Calculated properties

GGA-PBEsol run on Mg1 S1 Se4 Zn4 in R3m, 1.5 GPa finished: calculated min. direct gap = 1.461 eV
PET-OMAD-S+D3(BJ) (machine-learned potential) run on Al1 As2 B1 in P-4m2, -1% (001) biaxial strain finished: directionally averaged lattice thermal conductivity κL at 300 K = 76.64 W/(m·K), phonon thermal conductivity perpendicular to the c-axis at 300 K = 84.45 W/(m·K), lattice contribution to the c-axis thermal conductivity at 300 K = 61.04 W/(m·K), average lattice thermal conductivity of the isotopically pure crystal at 300 K = 77.54 W/(m·K)
GGA-PBEsol run on As1 Li2 Nb1 O6 in R-3 finished: reciprocal of the direction-averaged inverse hole effective mass = 2.003 m₀, G_VRH = 121.5 GPa, Young's modulus (Voigt–Reuss–Hill average) = 292.0 GPa, elastic constant C11 = 315.4 GPa, elastic constant C12 = 57.37 GPa
HSE run on Cu3 Pt1 Rh2 in Amm2, +6.75% [100]/[010] shear strain finished: DOS within ~0.2 eV of EF = 0.691 states/eV per atom, energy relative to the unstrained structure = 17.39 meV atom⁻¹, shearing stress = 6.298 GPa
r²SCAN run on Na1 Se1 in P6_3/mmc finished: directionally averaged lattice thermal conductivity κL at 300 K = 1.254 W/(m·K), phonon thermal conductivity perpendicular to the c-axis at 300 K = 1.377 W/(m·K), lattice contribution to the c-axis thermal conductivity at 300 K = 1.008 W/(m·K), average lattice thermal conductivity of the isotopically pure crystal at 300 K = 1.264 W/(m·K)
r²SCAN run on Ba4AsP in P4/mmm finished: phonon-limited basal-plane resistivity at 300 K = 61.39 μΩ cm, 300 K lattice-scattering resistivity along c = 61.27 μΩ cm, electron-phonon coupling constant λ = 0.332, 300 K electron mean free path = 5.509 nm
r²SCAN run on Ba6 Ca3 Mg1 Sr2 in Imm2, uniaxial [100] strain of -0.75% (remark: without LO-TO splitting) finished: ω_max(Γ) = 122 cm^-1
HSE run on Ga1 Mg2 O6 Pt1 in R3 finished: volume = 10.1 Å^3/atom
LDA run on Au2 Ba1 Ca1 Zn2 in P-3m1 finished: volume = 22.8 Å^3/atom
r²SCAN run on Pb6CdS7 in I4/mmm (remark: without LO-TO splitting) finished: ω_max(Γ) = 293 cm^-1
GGA-PBEsol run on Cs2 H9 Mg3 Rb1 in R-3m, uniaxial strain ∥ [11-20]: -3%, transverse dimensions constant finished: calculated min. direct gap = 3.402 eV
optB86b-vdW run on Ba1 Ce2 Se3 in P-3m1 finished: E_form = -1.88 eV atom⁻¹
PBEsol+SOC run on Ag1 Br6 Fr2 Mo1 in Fm-3m finished: max. atomic spin moment ms = 2.510 μ_B, magnitude of the largest atomic orbital magnetic moment = 0.044 μ_B
HSE run on Bi1 Ca2 Sb2 in Immm finished: E_form = -0.76 eV atom⁻¹
LDA run on Mo2Ru4AgAl in R-3m, -2.4% uniaxial strain along [0001] finished: DOS within ~0.2 eV of EF = 0.365 states/eV per atom
HSE run on Cl6 In1 Li2 Na1 in R3 finished: calculated min. direct gap = 5.182 eV
AM05 run on L12 Mn3Ge in Pm-3m finished: magnetic moment per atom = 1.79 μ_B/atom [measured: Mn3Ge (D0_22, I4/mmm): saturation moment per atom = 0.23 μB (298 K, composition Mn3.4Ge)]
MACE-MPA-0 (machine-learned potential) run on Al2 In1 O6 Sc1 in P-3m1, 8 GPa finished: volume = 10.5 Å^3/atom
OFR2 run on As1 Nb1 in R3m, constrained to the ZrAs lattice finished: DOS within ~0.2 eV of EF = 1.058 states/eV per atom, ⟨vF⟩ = 2.782 10⁵ m/s
r²SCAN run on Ga1 O3 Si1 in P-31m finished: cell parameter a = 4.656 Å, c lattice constant = 6.082 Å, ρ = 4.241 g/cm3, mean nearest-neighbour distance = 1.802 Å, average distance between Ga and its 3 nearest neighbours = 1.910 Å
GGA-PBEsol run on In3Ga2Al2Sb7 in R3m finished: G_VRH = 24.23 GPa, Young's modulus (Voigt–Reuss–Hill average) = 62.08 GPa, elastic constant C11 = 82.64 GPa, elastic constant C12 = 31.87 GPa, elastic constant C13 = 26.57 GPa, elastic constant C33 = 90.50 GPa
GGA-PBEsol run on In1 Zr2 in P6_3/mmc finished: elastic constant C33 = 210.8 GPa, elastic constant C44 = 47.24 GPa, unscreened plasma energy averaged over polarisation directions = 3.850 eV, in-plane Drude plasma frequency = 2.930 eV, c-axis Drude plasma frequency = 5.224 eV, product of resistivity and electron mean free path, averaged over directions = 11.57 10⁻¹⁶ Ω m²
WC run on Au2 In2 S3 Se1 in Cm (remark: doubtful: it includes the strain energy of another functional's geometry) finished: E_form = -0.33 eV atom⁻¹
r2SCAN+rVV10 run on Se3 Te1 V1 Zr1 in P3m1 finished: magnetic moment per atom = 0.20 μ_B/atom